crystal & symmetry & case & theory & remark & result \\
\hline
Heusler Au$_{2}$ZrIn & Fm-3m & r2SCAN-optimized geometry & PBEsol & - & areal ballistic conductance for transport normal to the (001) plane 0.497 ×10¹⁵ S/m²; areal ballistic conductance for transport normal to the (110) plane 0.513 ×10¹⁵ S/m²; areal ballistic conductance for transport normal to the (111) plane 0.545 ×10¹⁵ S/m² \\
ScAg$_{2}$In & Fm-3m & r2SCAN-optimized geometry & PBEsol & - & areal ballistic conductance for transport normal to the (001) plane 0.488 ×10¹⁵ S/m²; areal ballistic conductance for transport normal to the (110) plane 0.493 ×10¹⁵ S/m²; areal ballistic conductance for transport normal to the (111) plane 0.527 ×10¹⁵ S/m² \\
Hf2Si & I4/mcm & - & LAK & not checked against measurements & areal ballistic conductance for transport normal to the (001) plane 0.486 ×10¹⁵ S/m²; areal ballistic conductance for transport normal to the (100) plane 0.261 ×10¹⁵ S/m²; areal ballistic conductance for transport normal to the (110) plane 0.254 ×10¹⁵ S/m²; areal ballistic conductance for transport normal to the (101) plane 0.429 ×10¹⁵ S/m²; areal ballistic conductance for transport normal to the (111) plane 0.391 ×10¹⁵ S/m²; average Sharvin conductance per unit area over all plane orientations 0.354 ×10¹⁵ S/m² \\
Y$_{3}$Cu$_{4}$Sn$_{4}$ & Immm & r2SCAN-optimized geometry with lattice parameters a < b < c & HSE06 & - & areal ballistic conductance for transport normal to the (001) plane 0.173 ×10¹⁵ S/m²; areal ballistic conductance for transport normal to the (100) plane 0.264 ×10¹⁵ S/m²; areal ballistic conductance for transport normal to the (010) plane 0.192 ×10¹⁵ S/m²; areal ballistic conductance for transport normal to the (110) plane 0.262 ×10¹⁵ S/m²; areal ballistic conductance for transport normal to the (101) plane 0.262 ×10¹⁵ S/m²; areal ballistic conductance for transport normal to the (011) plane 0.198 ×10¹⁵ S/m² \\
Ba$_{3}$Al$_{2}$Ge$_{2}$ & Immm & r2SCAN-optimized geometry with lattice parameters a < b < c & HSE06 & - & areal ballistic conductance for transport normal to the (111) plane 0.212 ×10¹⁵ S/m² \\
YRhB$_{4}$ & Pbam & r2SCAN-optimized geometry with lattice parameters c < a < b & PBEsol & - & areal ballistic conductance for transport normal to the (111) plane 0.289 ×10¹⁵ S/m² \\
Nb$_{3}$Se$_{4}$ & P6$_{3}$/m & r2SCAN-optimized geometry & LAK & - & areal ballistic conductance for transport normal to the (0001) plane 0.292 ×10¹⁵ S/m²; areal ballistic conductance for transport normal to the (10-10) plane 0.0480 ×10¹⁵ S/m²; areal ballistic conductance for transport normal to the (11-20) plane 0.0476 ×10¹⁵ S/m²; areal ballistic conductance for transport normal to the (10-11) plane 0.271 ×10¹⁵ S/m² \\
LuSn2 & Cmcm & r2SCAN structure, axes c < a < b & PBEsol & - & areal ballistic conductance for transport normal to the (111) plane 0.532 ×10¹⁵ S/m² \\
ScPtGa & Pnma & r2SCAN structure, axes b < a < c & PBEsol & - & areal ballistic conductance for transport normal to the (001) plane 0.387 ×10¹⁵ S/m²; areal ballistic conductance for transport normal to the (100) plane 0.658 ×10¹⁵ S/m²; areal ballistic conductance for transport normal to the (010) plane 0.545 ×10¹⁵ S/m²; areal ballistic conductance for transport normal to the (110) plane 0.623 ×10¹⁵ S/m²; areal ballistic conductance for transport normal to the (101) plane 0.600 ×10¹⁵ S/m²; areal ballistic conductance for transport normal to the (011) plane 0.518 ×10¹⁵ S/m² \\
Lu3Cu4Ge4 & Immm & r2SCAN structure, axes a < b < c & LAK & - & areal ballistic conductance for transport normal to the (001) plane 0.192 ×10¹⁵ S/m²; areal ballistic conductance for transport normal to the (100) plane 0.297 ×10¹⁵ S/m²; areal ballistic conductance for transport normal to the (010) plane 0.227 ×10¹⁵ S/m²; areal ballistic conductance for transport normal to the (110) plane 0.294 ×10¹⁵ S/m²; areal ballistic conductance for transport normal to the (101) plane 0.293 ×10¹⁵ S/m²; areal ballistic conductance for transport normal to the (011) plane 0.231 ×10¹⁵ S/m² \\
Pd$_{2}$B & Pnnm & - & RPBE & not checked against measurements & areal ballistic conductance for transport normal to the (001) plane 0.434 ×10¹⁵ S/m²; areal ballistic conductance for transport normal to the (100) plane 0.590 ×10¹⁵ S/m²; areal ballistic conductance for transport normal to the (010) plane 0.858 ×10¹⁵ S/m²; areal ballistic conductance for transport normal to the (110) plane 0.699 ×10¹⁵ S/m²; areal ballistic conductance for transport normal to the (101) plane 0.518 ×10¹⁵ S/m²; areal ballistic conductance for transport normal to the (011) plane 0.550 ×10¹⁵ S/m² \\
C49-TiSi$_{2}$ & - & r2SCAN-optimized geometry with lattice parameters a < c < b & HSE06 & - & areal ballistic conductance for transport normal to the (001) plane 0.366 ×10¹⁵ S/m²; areal ballistic conductance for transport normal to the (100) plane 0.348 ×10¹⁵ S/m²; areal ballistic conductance for transport normal to the (010) plane 0.207 ×10¹⁵ S/m²; areal ballistic conductance for transport normal to the (110) plane 0.343 ×10¹⁵ S/m²; areal ballistic conductance for transport normal to the (101) plane 0.370 ×10¹⁵ S/m²; areal ballistic conductance for transport normal to the (011) plane 0.359 ×10¹⁵ S/m² \\
L21 Ni$_{2}$HfGa & - & r2SCAN-optimized geometry & r2SCAN & - & areal ballistic conductance for transport normal to the (001) plane 0.667 ×10¹⁵ S/m²; areal ballistic conductance for transport normal to the (110) plane 0.733 ×10¹⁵ S/m²; areal ballistic conductance for transport normal to the (111) plane 0.781 ×10¹⁵ S/m² \\
Hf$_{2}$Ni$_{3}$Si$_{4}$ & Cmce & r2SCAN-optimized geometry with lattice parameters a < c < b & HSE06 & - & areal ballistic conductance for transport normal to the (111) plane 0.428 ×10¹⁵ S/m² \\
CaPtIn$_{2}$ & Cmcm & r2SCAN-optimized geometry with lattice parameters a < c < b & r2SCAN & - & areal ballistic conductance for transport normal to the (111) plane 0.490 ×10¹⁵ S/m² \\
La$_{2}$B$_{3}$Cl & P-6m2 & r2SCAN-optimized geometry & r2SCAN & - & areal ballistic conductance for transport normal to the (0001) plane 0.196 ×10¹⁵ S/m²; areal ballistic conductance for transport normal to the (10-10) plane 0.165 ×10¹⁵ S/m²; areal ballistic conductance for transport normal to the (11-20) plane 0.165 ×10¹⁵ S/m²; areal ballistic conductance for transport normal to the (10-11) plane 0.187 ×10¹⁵ S/m² \\
Mg$_{2}$Cu & Fddd & a < b < c & PBEsol & not checked against measurements & areal ballistic conductance for transport normal to the (001) plane 0.511 ×10¹⁵ S/m²; areal ballistic conductance for transport normal to the (100) plane 0.623 ×10¹⁵ S/m²; areal ballistic conductance for transport normal to the (010) plane 0.574 ×10¹⁵ S/m²; areal ballistic conductance for transport normal to the (110) plane 0.600 ×10¹⁵ S/m²; areal ballistic conductance for transport normal to the (101) plane 0.617 ×10¹⁵ S/m²; areal ballistic conductance for transport normal to the (011) plane 0.557 ×10¹⁵ S/m² \\
ScRh$_{3}$C & Pm-3m & r2SCAN-optimized geometry & r²SCAN + SOC & its Fermi surface is small, so slight doping could change this greatly & areal ballistic conductance for transport normal to the (001) plane 0.0362 ×10¹⁵ S/m²; areal ballistic conductance for transport normal to the (110) plane 0.0325 ×10¹⁵ S/m²; areal ballistic conductance for transport normal to the (111) plane 0.0326 ×10¹⁵ S/m² \\
ScCuSi & Pnma & r2SCAN structure, axes b < a < c & PBEsol & - & areal ballistic conductance for transport normal to the (111) plane 0.259 ×10¹⁵ S/m² \\
ordered Mg$_{0.75}$Hg$_{0.25}$ & P6$_{3}$/mmc & r2SCAN-optimized geometry & LAK & - & areal ballistic conductance for transport normal to the (0001) plane 0.355 ×10¹⁵ S/m²; areal ballistic conductance for transport normal to the (10-10) plane 0.424 ×10¹⁵ S/m²; areal ballistic conductance for transport normal to the (11-20) plane 0.425 ×10¹⁵ S/m²; areal ballistic conductance for transport normal to the (10-11) plane 0.406 ×10¹⁵ S/m² \\
rock-salt HfN & - & - & HSE06 & not checked against measurements & areal ballistic conductance for transport normal to the (001) plane 1.07 ×10¹⁵ S/m²; areal ballistic conductance for transport normal to the (110) plane 1.15 ×10¹⁵ S/m²; areal ballistic conductance for transport normal to the (111) plane 1.18 ×10¹⁵ S/m²; average Sharvin conductance per unit area over all plane orientations 1.13 ×10¹⁵ S/m² \\
Zr$_{2}$Zn & I4/mmm & r2SCAN-optimized geometry & r²SCAN + SOC & the lattice has imaginary phonons at 295 K in one or more functionals & areal ballistic conductance for transport normal to the (001) plane 0.486 ×10¹⁵ S/m²; areal ballistic conductance for transport normal to the (100) plane 0.695 ×10¹⁵ S/m²; areal ballistic conductance for transport normal to the (110) plane 0.663 ×10¹⁵ S/m²; areal ballistic conductance for transport normal to the (101) plane 0.684 ×10¹⁵ S/m²; areal ballistic conductance for transport normal to the (111) plane 0.658 ×10¹⁵ S/m² \\
W$_{2}$CoB$_{2}$ & Immm & - & r²SCAN + SOC & not checked against measurements & areal ballistic conductance for transport normal to the (111) plane 0.701 ×10¹⁵ S/m²; average Sharvin conductance per unit area over all plane orientations 0.682 ×10¹⁵ S/m² \\
MgRuSn$_{4}$ & I4/mcm & r2SCAN-optimized geometry & r2SCAN & - & areal ballistic conductance for transport normal to the (001) plane 0.240 ×10¹⁵ S/m²; areal ballistic conductance for transport normal to the (100) plane 0.106 ×10¹⁵ S/m²; areal ballistic conductance for transport normal to the (110) plane 0.115 ×10¹⁵ S/m²; areal ballistic conductance for transport normal to the (101) plane 0.169 ×10¹⁵ S/m²; areal ballistic conductance for transport normal to the (111) plane 0.156 ×10¹⁵ S/m² \\
Hf2Ge & I4/mcm & r2SCAN structure & r²SCAN + SOC & - & areal ballistic conductance for transport normal to the (001) plane 0.535 ×10¹⁵ S/m²; areal ballistic conductance for transport normal to the (100) plane 0.275 ×10¹⁵ S/m²; areal ballistic conductance for transport normal to the (110) plane 0.276 ×10¹⁵ S/m²; areal ballistic conductance for transport normal to the (101) plane 0.473 ×10¹⁵ S/m²; areal ballistic conductance for transport normal to the (111) plane 0.434 ×10¹⁵ S/m² \\
YAu$_{3}$ & Pmmn & r2SCAN-optimized geometry with lattice parameters a < c < b & HSE06 & - & areal ballistic conductance for transport normal to the (001) plane 0.375 ×10¹⁵ S/m²; areal ballistic conductance for transport normal to the (100) plane 0.483 ×10¹⁵ S/m²; areal ballistic conductance for transport normal to the (010) plane 0.523 ×10¹⁵ S/m²; areal ballistic conductance for transport normal to the (110) plane 0.491 ×10¹⁵ S/m²; areal ballistic conductance for transport normal to the (101) plane 0.458 ×10¹⁵ S/m²; areal ballistic conductance for transport normal to the (011) plane 0.468 ×10¹⁵ S/m² \\
tetragonal TiBe$_{12}$ & - & r2SCAN-optimized geometry & PBEsol & - & areal ballistic conductance for transport normal to the (001) plane 0.796 ×10¹⁵ S/m²; areal ballistic conductance for transport normal to the (100) plane 0.479 ×10¹⁵ S/m²; areal ballistic conductance for transport normal to the (110) plane 0.506 ×10¹⁵ S/m²; areal ballistic conductance for transport normal to the (101) plane 0.742 ×10¹⁵ S/m²; areal ballistic conductance for transport normal to the (111) plane 0.707 ×10¹⁵ S/m² \\
LaSn$_{2}$ & Cmmm & r2SCAN-optimized geometry with lattice parameters a < c < b & HSE06 & - & areal ballistic conductance for transport normal to the (111) plane 0.396 ×10¹⁵ S/m² \\
CaNiGa$_{2}$ & Cmcm & r2SCAN-optimized geometry with lattice parameters a < c < b & PBEsol & - & areal ballistic conductance for transport normal to the (111) plane 0.623 ×10¹⁵ S/m² \\
Pt$_{5}$InAs & P4/mmm & r2SCAN-optimized geometry & PBEsol & - & areal ballistic conductance for transport normal to the (001) plane 0.209 ×10¹⁵ S/m²; areal ballistic conductance for transport normal to the (100) plane 0.166 ×10¹⁵ S/m²; areal ballistic conductance for transport normal to the (110) plane 0.171 ×10¹⁵ S/m²; areal ballistic conductance for transport normal to the (101) plane 0.183 ×10¹⁵ S/m²; areal ballistic conductance for transport normal to the (111) plane 0.177 ×10¹⁵ S/m² \\
D022 HfGa$_{3}$ & - & r2SCAN-optimized geometry & LAK & - & areal ballistic conductance for transport normal to the (001) plane 0.463 ×10¹⁵ S/m²; areal ballistic conductance for transport normal to the (100) plane 0.526 ×10¹⁵ S/m²; areal ballistic conductance for transport normal to the (110) plane 0.481 ×10¹⁵ S/m²; areal ballistic conductance for transport normal to the (101) plane 0.524 ×10¹⁵ S/m²; areal ballistic conductance for transport normal to the (111) plane 0.484 ×10¹⁵ S/m² \\
Pd$_{2}$Al & Pnma & after r2SCAN structural relaxation, unit cell with b < a < c & PBEsol & - & areal ballistic conductance for transport normal to the (001) plane 0.632 ×10¹⁵ S/m²; areal ballistic conductance for transport normal to the (100) plane 0.442 ×10¹⁵ S/m²; areal ballistic conductance for transport normal to the (010) plane 0.597 ×10¹⁵ S/m²; areal ballistic conductance for transport normal to the (110) plane 0.550 ×10¹⁵ S/m²; areal ballistic conductance for transport normal to the (101) plane 0.504 ×10¹⁵ S/m²; areal ballistic conductance for transport normal to the (011) plane 0.639 ×10¹⁵ S/m² \\